DFT results

titanium monosilicide (#65), neutral Si vacancy defect (Vac<sub>Si</sub>), Ti-rich environment, 32 atoms per supercell | DFT-r2SCAN | ΔE<sub>f</sub>: 0.9 eV
C15 Pt<sub>2</sub>Y, neutral N interstitial (N<sub>i</sub>), Y-rich environment, 24 atoms per supercell | DFT-r2SCAN (remark: doubtful: it includes the strain energy of another functional's geometry) | ΔE<sub>f</sub>: 1.4 eV